Simulation summary

Compound & Case & Theory & new Al-O bond length in the product [Å] \\
\hline
(101) face of α-cristobalite (SiO$_{2}$) bearing 4.9 single silanols (≡Si–OH) per square nanometre & reaction Ge-O-H* + AlMe3 → Ge-O-AlMe2* + CH4 (next cycle's ligand exchange; following O-H* + GeCl4 → O-GeCl3* + HCl and then O-GeCl3* + H2O → O-GeCl2(OH)* + HCl and then O-GeCl2(OH)* + H2O → O-GeCl(OH)2* + HCl and then O-GeCl(OH)2* + H2O → O-Ge(OH)3* + HCl; the grafted Ge is bonded to one O of the surface), cell area 1.63 nm² & r2SCAN+rVV10 & 1.71 \\
hydroxylated α-Al2O3(0001), with 15.3 bridging OH per nm² & reaction O-Al(OMe)2* + H2O → O-Al(OH)(OMe)* + MeOH (co-reactant's ligand exchange; following O-H* + Al(OMe)3 → O-Al(OMe)2* + MeOH; the grafted Al is bonded to one O and two OH of the surface), 1.37 nm² cell & r2SCAN+rVV10 & 1.79 \\